ZnVO3 in Cmcm, (010) surface, 20.3 Å film by HSE06 => mean nearest-neighbour distance 1.808 Å, height difference between the highest and lowest nuclei in the film 19.89 Å, closest atom–atom distance 1.569 Å
Al₃AuY₄ in P4/mmm, tetragonal, (110) slab, 12.6 Å film by r2SCAN => mean nearest-neighbour distance 3.056 Å, height difference between the highest and lowest nuclei in the film 10.58 Å, closest atom–atom distance 2.920 Å